DFT results

compound & symmetry & case & theory & remark & result \\
\hline
SnS$_2$ & - & nanosheet, two monolayers in the same orientation, sulfur above sulfur & r2SCAN+rVV10 & - & ionization energy 7.1 eV \\
SrPbBiTaO$_6$ & Amm2, no. 38 & superlattice, 2/2 stacking & DFT (PBEsol) & - & hole effective mass (harmonic mean over directions) 0.623 mₑ \\
ordered Ba$_{0.5}$Ca$_{0.5}$Al$_2$PbSi & P3m1, no. 156 & superlattice, 2/2 stacking & PBE+D3(BJ) & - & calculated energy band gap 0.0 eV \\
ZrTe$_2$ & - & nanosheet, bilayer, 180° twist, Te above subsurface Te & PBE+D3(BJ) & doubtful & WF 4.9 eV \\
ordered Ta$_{0.5}$Nb$_{0.5}$N & P$\bar{6}$m2, no. 187 & - & PET-MAD-S 1.6 (machine-learned potential) & - & V/N 11 Å³ per atom \\
WTeO$_6$ & R$\bar{3}$, no. 148 & superlattice, 1/1 stacking & DFT (PBEsol) & - & density 6.894 g/cm³; average nearest-neighbor distance 1.902 angstrom; length of lattice vector a 5.087 angstrom; unit-cell edge length c 13.14 angstrom; average bond length from Te to its 6 closest atoms 1.914 angstrom; average bond length from W to its 6 closest atoms 1.900 angstrom \\
NaAgCl2 & P4/nmm & 2 + 2 superlattice & DFT (PBEsol) & - & hole effective mass (harmonic mean over directions) 0.723 mₑ \\
ordered Zn$_{0.25}$Cd$_{0.25}$Hg$_{0.5}$S$_{0.5}$Te$_{0.5}$ & P3m1, no. 156 & superlattice, 2/2 stacking & DFT-LDA & - & density 6.858 g/cm³; average nearest-neighbor distance 2.501 angstrom; length of lattice vector a 4.243 angstrom; unit-cell edge length c 27.90 angstrom; average bond length from Cd to its 4 closest atoms 2.662 angstrom; average bond length from Zn to its 4 closest atoms 2.526 angstrom \\
Nb2W4IrPt & Pm & - & r2SCAN meta-GGA & - & near-Fermi-level density of states (DOS, window half-width ≈ 0.4 eV) 0.943 states/eV per atom \\
NiRuSi$_4$ & P4/nmm, no. 129 & superlattice, 2/2 stacking & DFT (PBEsol) & - & near-Fermi-level density of states (DOS, window half-width ≈ 0.4 eV) 0.358 states/eV per atom \\
ordered CdS$_{0.25}$Se$_{0.25}$Te$_{0.5}$ & Pm, no. 6 & - & DFT (PBE) & - & formation energy from the elements -0.5 eV/atom \\
MoSe$_2$ & - & nanosheet & PBE+D3(BJ) & - & ionization energy 5.3 eV \\
ordered Sn$_{0.5}$Si$_{0.5}$O$_2$ & Pmn2$_1$, no. 31 & - & DFT (PBE) & - & calculated energy band gap 2.1 eV \\
Bi2Se2Te & - & sheet, two layers, parallel, Se over Bi & PBE+rVV10L & - & calculated min. direct gap 0.843 eV \\
SnTe2 & - & sheet & RPBE+D3 & - & calculated energy band gap 0.0 eV \\
TaNb$_5$N$_6$ & P$\bar{6}$2m, no. 189 & - & rSCAN & doubtful: it includes the strain energy of another functional's geometry & formation energy from the elements -1.4 eV/atom \\